crystal & space group & case & functional & remark & S at carrier concentration 1e+18 cm⁻³ and T = 300 K [μV K⁻¹] & S at carrier concentration 1e+19 cm⁻³ and T = 300 K [μV K⁻¹] & S at carrier concentration 1e+20 cm⁻³ and T = 300 K [μV K⁻¹] & S at carrier concentration 1e+21 cm⁻³ and T = 300 K [μV K⁻¹] \\
\hline
Sr2CaSnSe4 & P2/m & holes in the valence band & HSE06 + spin-orbit coupling & - & 468 & 277 & 134 & 66 \\
half-Heusler titanium nickel tin & - & holes in the valence band & r2SCAN + spin-orbit coupling & The undoped crystal's own electrons and holes change the coefficient by 10 μV/K or more up to 10¹⁹ per cm³ at 600 K and up to 10²⁰ at 900 K, and the second set's often at heavier doping and lower temperature too. Those values, of which some even have their sign reversed, hang on the gap, and on giving electrons and holes the same relaxation time. HSE06 gives these bands a gap of 0.60 eV & 674 & 475 & 279 & 101 \\